First-principles data

We ran DFT-PBEsol on CoNi₃Al₄ (space group Im-3m, cubic) and found that its density of states within about 0.4 eV of the Fermi level is 0.530 states/eV per atom, its spin polarisation near the Fermi level is -8.70 %, its largest spin moment on one atom is 0.446 μB and its energy of mixing from NiAl and CoAl in the Pm-3m structure is 15.15 meV/atom.
When wurtzite AlN (space group P63mc) is calculated with PBE+D3(BJ), the electron effective mass is 0.31 electron masses.
We ran GFN1-xTB (tight binding) on GeSiC₂ (space group P-4m2, tetragonal) (+0.5% strain applied along the [001] axis) and found that its volume is 12 Å³ per atom.
We ran PW91 on B2 IrAl (space group Pm-3m) (remark: doubtful) and found that its density of states within about 0.4 eV of the Fermi level is 0.255 states/eV per atom.
We ran DFT-PBEsol on NaLiN₂O₆ (space group R-3, rhombohedral) and found that its transverse speed of sound in a polycrystal is 2.894 km/s and its elastic Debye temperature is 433.6 K.
We ran DFT-r2SCAN on CsICl₂ (space group R-3m, rhombohedral) and found that its lattice constant a is 6.341 Å, its lattice constant c is 12.44 Å, its density is 3.802 g/cm³ and its mean distance to the nearest neighbour is 2.833 Å. Experiment gives it a = 6.328, c = 12.216 Å (CsCl2I type, 299 K) and a density of 3.86 g/cm³.
When YAlNAs (space group P3m1) is calculated with PW91 (remark: doubtful), the electron effective mass is 0.86 electron masses.
When ZnHgTe₂ (space group P-4m2, tetragonal) is calculated with PBEsol+D3(BJ) (remark: doubtful: it includes the strain energy of another functional's geometry), the energy of mixing from ZnTe and HgTe in the F-43m structure is 12.43 meV/atom.